AuNaTe2 (C2/m), +1% biaxial strain in the (001) plane
functional: SOGGA
density of states within about 0.2 eV of the Fermi energy: 0.186 states/eV per atom
avg. Fermi velocity vF: 8.165 10⁵ m/s
E_strained − E_unstrained: 1.000 meV atom⁻¹
average in-plane stress (tensile positive): 0.562 GPa

RuCo4NiTi2 (R-3m)
functional: PET-OMat-S (machine-learned potential)
remark: without LO-TO splitting
highest phonon wavenumber at q = 0 (without LO–TO splitting): 238 cm^-1